Calculated properties

(0001) face of ruthenium with 25% of its hcp hollows filled by oxygen in a 2×2 superstructure, C atom (bonded to H and 2 C; one of 5 alike) of intact adsorbed PhSH, coverage 0.99 per nm² by PBEsol ΔSCF on r²SCAN+rVV10 geometries (remark: its lab check passed, but had no case like this; at best metastable, as a reacted form is lower) => EB(C 1s) (EF = 0, calibrated to one experimental line) 284.36 eV
the reaction SiI3OC(CH3)(CHC(CH3)(O))* → SiI2OC(CH3)(CHC(CH3)(O))* + I* on Ni/Si-terminated NiSi(111) by RPBE//rev-vdW-DF2 (remark: the barrier may be too low, as DFT didn't follow the whole path) => transition-state energy referenced to the vapor-phase reactant -0.01 eV
an antiparallel bilayer of PtS2 on HfS2 in AbC BaC stacking, sites lettered from the bottom, anions in capitals, strained to a common lattice by optB86b-vdW (remark: not checked against measurements) => VBM relative to the vacuum level above -6.381 eV, vacuum-aligned CBM (top-side vacuum reference) -5.549 eV
first transition state in the aqueous cleavage of the Si-O bond of Si(OSi(OH)3)2(OH)-OSi(OH)3 (a cluster model of SiO2) by HF, 3 further explicit waters, etchant at 1 mol/L, associative path; at this point: Si-F forms and H transfer by ωB97M-V/SMD//B3LYP-D4 => Si-O Wiberg bond order (bond to the leaving group) 0.69, intrinsic atomic orbital partial charge on the central silicon atom 1.93 e, leaving-oxygen IAO charge -1.01 e, Wiberg bond order of the Si–F bond being formed 0.22
ZnInGaO4 (indium gallium zinc oxide) (space group R3m), Ge_{Ga} by hybrid DFT (HSE06) => shortest Ge–O bond length, q = +1 1.83 angstrom, off-center distance of the Ge dopant, charge state +1 0.00 angstrom
Mg and Zr co-doped wurtzite GaN (8.33% and 8.33% of cation sites, respectively), (0001) film at +2% biaxial strain, one quasi-random Ga40Mg4Zr4N48 cell by DFT (r2SCAN) (remark: not checked against measurements) => piezoelectrically stiffened longitudinal sound velocity along the c axis 7.36 km/s
M-phase (P21/c) ZrO2 (010) film with 6 layers of metal ions and vacuum on both sides, with 2 HCl taken up on each face per 27 Å² cell by r²SCAN+rVV10 (remark: not checked against measurements) => mean cation Bader charge QB in cation layer 1 from the surface, averaged over the upper and lower faces 2.63 e, mean cation Bader charge QB in cation layer 2 from the surface, averaged over the upper and lower faces 2.67 e, mean cation Bader charge QB in cation layer 3 from the surface, averaged over the upper and lower faces 2.67 e
coherently strained Ir on TiN(111) with a full O monolayer where the next N layer would sit, 3 monolayers by r²SCAN+rVV10 (remark: an idealized termination) => electron work function 5.09 eV, shortest distance between the first layer and substrate O atoms 2.08 angstrom, net atomic charge from Bader analysis, per first-layer atom 0.15 e, absolute value of the Hirshfeld-projected spin moment per atom, top layer 0.00 Bohr magnetons, εd − EF (top layer) -1.84 eV
N on O's site in a stack of amorphous ZrO2 between TiN(001) electrodes with 5.2 more O per nm², 9.7 Å from the electrode's outer plane at interface 2, in the amorphous ZrO2, at a site bonded to 4 Zr, 8.6×10¹³ per cm² by LAK (remark: one site in one model; the defect moves or rebonds away from this site; not checked against measurements) => E_form (EF = electrode Fermi level, μ referenced to molecular N2 and O2) 4.07 eV
gaseous Nb(NtBu)(OH)3⁺, doublet, cation of: (tert-butylimido)trihydroxoniobium by ωB97X-D3(BJ) => zero point energy (ZPE) 4.466 eV
wurtzite cadmium selenide (space group P63mc), W_{i}, in the growth that favours it most, with chemical potentials relative to the elements of 0 eV for W by r²SCAN+rVV10 with HSE06 band edges (remark: a lower state may be missing; an unsure finite-size correction; not checked against measurements) => charge-state +5 formation energy (EF at the VB maximum) 2.59 eV, charge-state +4 formation energy (EF at the VB maximum) 2.15 eV, charge-state +3 formation energy (EF at the VB maximum) 1.65 eV, formation energy with the Fermi level at midgap 4.02 eV
Al3Ti (space group I4/mmm), Al vacancy, site of multiplicity 4 and symmetry -4m2, D022 structure by r²SCAN + dilute-defect thermodynamics (remark: this method missed its lab check on diffusion in compounds; uses lower magnetic states in which it wasn't relaxed) => E_f^eff (300 °C, stoichiometric) 2.65 eV, effective formation energy at 300 °C with 0.2 at.% excess Al 2.98 eV, effective formation energy at 300 °C with 0.2 at.% excess Ti 2.31 eV
monoclinic HfO2 (space group P21/c), N on O's site next to Si on Hf's site, in its lowest form at each charge by hybrid DFT (HSE06) (remark: not checked against measurements) => lowest principal value of the force dipole tensor at defect charge q = +3, Fermi level at the top of the valence band (positive when it dilates the crystal) -7.4 eV, intermediate principal value of the elastic dipole tensor (positive = expansive) for charge state +3, Fermi level at the VBM 0.9 eV, largest principal value of the elastic dipole tensor in charge state +3 with the Fermi level at the VBM (positive for lattice expansion) 2.4 eV
[Pb(OH)3]− in water, distorted trigonal pyramidal, singlet by B3LYP-D4/C-PCM with no outer waters => shortest lead–hydroxide bond length 2.273 angstrom, d_max(Pb–OH) 2.297 angstrom
B-Nb2O5 (space group C2/c), interstitial Mg, with the pure elements as reservoirs by rev-vdW-DF2 with HSE06 band edges (remark: a lower state may be missing; not checked against measurements) => formation energy with the Fermi level at midgap -4.94 eV, stable charge state q at midgap EF 2 e
isolated neutral Sr atom, lowest spin-unrestricted state found by scalar-relativistic r²SCAN => net number of unpaired spins 0.00, highest occupied orbital energy -3.58 eV